Simulation summary

rhombohedral Sn3Si7 in R3m ((0001) in-plane biaxial strain of -0.8%) was studied in r2SCAN, where its min. optical phonon freq. at Γ (imag. as negative) equals 47.38 cm^-1.

2H-WSe2 in P63/mmc (-1% biaxial strain in the (0001) plane) was studied in LDA, where its min. optical phonon freq. at Γ (imag. as negative) equals 25.50 cm^-1.

Within PET-MAD-S 1.6 (machine-learned potential), orthorhombic In2B2PBi3 in Pmm2 (remark: doubtful: it relaxed to a cell whose proportions differ from the given one's by over 8%) is found to have a min. optical phonon freq. at Γ (imag. as negative) of 15.85 cm^-1.

Within Tersoff (force field), zincblende SiGe (+2% uniaxial strain parallel to [111]) is found to have a min. optical phonon freq. at Γ (imag. as negative) of 430.0 cm^-1.

Within PBEsol, a sheet of MgH2O2 is found to have a min. optical phonon freq. at Γ (imag. as negative) of 273.9 cm^-1.

NbP in I41md was studied in PET-OMAD-S (machine-learned potential), where its min. optical phonon freq. at Γ (imag. as negative) equals 170.0 cm^-1.

GeSi5 in P-3m1 was studied in LDA, where its min. optical phonon freq. at Γ (imag. as negative) equals 56.75 cm^-1.

trigonal CdMgSSe in P3m1 was studied in PBEsol, where its min. optical phonon freq. at Γ (imag. as negative) equals 47.73 cm^-1 and its average ε_∞ equals 5.426.

cubic Rb3Sb (trirubidium antimonide) in Fm-3m (at a pressure of 2 GPa) was studied in PBE+D3, where its min. optical phonon freq. at Γ (imag. as negative) equals 61.49 cm^-1.

monoclinic InSc3N4 in C2/m ((001) in-plane biaxial strain of +2.25%) was studied in PBE, where its min. optical phonon freq. at Γ (imag. as negative) equals 107.8 cm^-1, its average ε_∞ equals 9.775 and its static refractive index n(0) averaged over directions equals 3.127.

Within MACE-MPA-0 (machine-learned potential), monoclinic NiPtRu2Ge4 in Pm is found to have a min. optical phonon freq. at Γ (imag. as negative) of 58.25 cm^-1.

InGaSb2 in P3m1 (-1% biaxial strain in the (0001) plane) was studied in PBEsol, where its min. optical phonon freq. at Γ (imag. as negative) equals 29.20 cm^-1.

Within LDA, Ag3In in Pm-3m (on the lattice of Cd3In) is found to have a min. optical phonon freq. at Γ (imag. as negative) of 58.25 cm^-1.

Within PBE+D3(BJ), hexagonal AlBP2 in P-6m2 (remark: doubtful) is found to have a min. optical phonon freq. at Γ (imag. as negative) of -269.0 cm^-1.

Within r2SCAN+rVV10, trigonal H2NiO2 in P-3m1 ((0001) in-plane biaxial strain of -0.75%) is found to have a min. optical phonon freq. at Γ (imag. as negative) of 335.9 cm^-1.

Within MACE-MPA-0+D3(BJ) (machine-learned potential), tetragonal YSi2NbO8 in I-4m2 is found to have a min. optical phonon freq. at Γ (imag. as negative) of 115.3 cm^-1.

Within PET-MAD-S 1.6 (machine-learned potential), KNaI2 in R-3m (+3% biaxial strain in the (0001) plane, other dimensions held) is found to have a min. optical phonon freq. at Γ (imag. as negative) of 47.99 cm^-1.

Within SevenNet-l3i5 (machine-learned potential), cubic GaScLa2O6 in Fm-3m is found to have a min. optical phonon freq. at Γ (imag. as negative) of -235.4 cm^-1.

cubic Co2Hf in Fd-3m (at a pressure of 6 GPa) was studied in LDA, where its min. optical phonon freq. at Γ (imag. as negative) equals 108.0 cm^-1.

tetragonal Si3GeSn2 in I-4m2 (at a pressure of 1 GPa) was studied in PBEsol, where its min. optical phonon freq. at Γ (imag. as negative) equals 60.73 cm^-1.

Within AM05, MgSc2C2 in P-6m2 (+0.5% biaxial strain in the (0001) plane) is found to have a min. optical phonon freq. at Γ (imag. as negative) of 108.2 cm^-1.

Within PET-OMAD-S+D3(BJ) (machine-learned potential), Hf2TiS3Se3 in P3m1 is found to have a min. optical phonon freq. at Γ (imag. as negative) of 27.78 cm^-1.

Within revPBE, cubic AuYNa2F6 in Fm-3m is found to have a min. optical phonon freq. at Γ (imag. as negative) of -153.3 cm^-1.

Within optB88-vdW, CdI2-type hafnium(IV) sulfide is found to have a min. optical phonon freq. at Γ (imag. as negative) of 145.6 cm^-1.